{"formula": "Ge at an Ta site in a-TaB2", "case": "averaged over sites", "xc": "PBEsol on r²SCAN geometries", "remark": "not checked against measurements; a learned potential made the glass; some hops end in hardly any well; only 2 sites gave a value; sites were chosen for an easy hop of the host's atom", "vacancy-hop activation energy relative to Ta self-diffusion (migration barrier difference minus binding energy) [eV]": -2.22}